Ni₄Pd₄Ge₃Si₅ (No. 6); DFT (r2SCAN); formation energy -0.41 eV/atom